Simulation summary

TiNb2V (F-43m); AM05; volume 16.2 Å³/atom
CsRb2MgBr5 (Immm), +1.5% biaxial strain in the (100) plane, other dimensions held; r2SCAN (remark: without LO-TO splitting); highest zone-center phonon 227 cm-1
Mg2Zn2S3Se (P3m1), +1% uniaxial strain along [11-20]; PBEsol (remark: without LO-TO splitting); highest zone-center phonon 380 cm-1
Hf2PdSi2 (Immm), 3 GPa; PBEsol; lowest optical phonon at the zone centre (negative if imaginary) 119.4 cm⁻¹
vanadium dichloride (C2/m), under +4.5% shear between [010] and [001]; r²SCAN+D3(BJ); mean distance to the nearest neighbour 2.472 Å; shortest distance from Cl to its first shell of neighbours 2.472 Å; longest distance from Cl to its first shell of neighbours 2.481 Å
Li2BiSbSe4 (P2/m); SevenNet-0 (machine-learned potential); formation energy -0.69 eV/atom
Bi2Te2S (C2/m); HSE06+D3(BJ); highest zone-centre vibration of the computed cell 208.4 cm⁻¹
molybdenum monoarsenide (P4/nmm), fixed MoSi cell; PBEsol (remark: without LO-TO splitting); highest zone-center phonon 306 cm-1